Simulation summary

formula; symmetry; case; theory; remark; result
Sc6Y2C; Fm-3m, #225; lattice parameters set to Y2Sc6O values; PBEsol; -; "electron-phonon coupling constant λ 0.611; electrons' mean free path at 300 K 1.707 nm"
CdCN2; R-3m; +3% biaxial strain in the (11-20) plane; PBEsol; doubtful: two programs disagree under PBEsol; "mean lattice thermal conductivity at 300 K 4.012 W/(m K); lattice thermal conductivity across the c axis at 300 K 3.000 W/(m K); lattice thermal conductivity along the c axis at 300 K 6.036 W/(m K); mean lattice thermal conductivity at 300 K with a single isotope of each element 4.027 W/(m K)"
Au3Na2CsBr6; C2/m, #12; -; PBEsol; doubtful; hole mass (harmonic mean over directions) 2.066 m_e
InPtNb; F-43m, #216; -; PET-OMat-S (machine-learned potential); -; "shear modulus (Hill average) 57.66 GPa; Young's modulus (Hill average) 152.8 GPa; elastic constant C11 210.0 GPa; elastic constant C12 113.8 GPa; elastic constant C44 65.08 GPa; Poisson's ratio (Hill average) 0.325"
D022 Pd3V; -; +3% shear, axes [100] and [001]; r2SCAN; -; net moment 0.32 μB per atom
W3Ta2Ti; P4/mmm, #123; -; PBEsol+DMFT; -; "largest lasting moment of a d shell in the paramagnet 0.130 μB; largest instantaneous moment of a d shell 1.593 μB; mass enhancement of the quasiparticles 1.030"
PbGa2Te4; C2/m, #12; -; PBEsol; -; volume 32.2 Å³ per atom
Al4Ni5Hf; P4/mmm, #123; -; PBEsol; -; "lowest optical phonon at the zone centre (negative if imaginary) 74.85 cm⁻¹; resistivity from phonons at 300 K (in the basal plane) 10.94 μΩ cm; resistivity from phonons at 300 K (along c) 15.87 μΩ cm; electron-phonon coupling constant λ 0.447; electrons' mean free path at 300 K 8.661 nm"
Cd8S6SeTe; R3m, #160; +1% axial strain in the [0001] direction; r2SCAN50; -; computed band gap 2.75 eV
AlAsSiSe; P3m1, #156; uniaxially strained by +2% along [11-20], zero transverse strain; r2SCAN+D3(BJ); -; lowest optical phonon at the zone centre (negative if imaginary) 69.53 cm⁻¹
Al2ScYN4; C2/m, #12; +2.4% biaxial (010) strain at constant perpendicular cell length; PBEsol; -; "lowest optical phonon at the zone centre (negative if imaginary) 159.9 cm⁻¹; mean electronic relative permittivity 8.182; long-wavelength refractive index (mean over directions) 2.860"
Zr4InGa; C2/m; -; PBEsol; -; energy of formation -0.34 eV per atom
ScGaWO6; P-31c; -; r2SCAN; without LO-TO splitting; top optical phonon 820 cm⁻¹
HfCuN2; I4_1/amd, #141; -; r2SCAN+rVV10; -; energy of formation -0.90 eV per atom
In2Au2S3Se; C2, #5; -; PBEsol; doubtful; hole mass (harmonic mean over directions) 0.933 m_e
BaMgNF; P4/nmm; -; WC; doubtful: it includes the strain energy of another functional's geometry; energy of formation -1.85 eV per atom
Fe4AsP3Te4; P1, #1; -; r2SCAN; -; energy of formation -0.19 eV per atom
MgCdO2; R-3m; +2% biaxial strain in the (0001) plane, other dimensions held; r2SCAN; -; "mean distance to the nearest neighbour 2.224 Å; shortest distance from O to its first shell of neighbours 2.176 Å; longest distance from O to its first shell of neighbours 2.368 Å"
ordered ScSe0.5Te0.5; R-3m, #166; -; PBEsol; -; energy of formation -1.45 eV per atom
NbTaLa2S8; C2, #5; -; MS1; -; mean electron mass 0.58 electron masses
ordered In0.5Ga0.5N; P-4m2, #115; at 15 gigapascals; r2SCAN; -; "lattice constant a 3.257 Å; lattice constant c 4.684 Å; density 7.103 g/cm³; mean distance to the nearest neighbour 1.967 Å; shortest distance from N to its first shell of neighbours 1.925 Å; longest distance from N to its first shell of neighbours 2.093 Å"
Sc4PAsBi2; P2/m, #10; -; PET-OMat-S (machine-learned potential); -; energy of formation -1.02 eV per atom
W2V; I4/mmm, #139; +4.5% shear, axes [001] and [110]; HSE06; without LO-TO splitting; top optical phonon 330 cm⁻¹
Ga6AuCa; P4/mmm, #123; -; PBEsol; -; density of states within about 0.2 eV of the Fermi level 0.265 states/eV per atom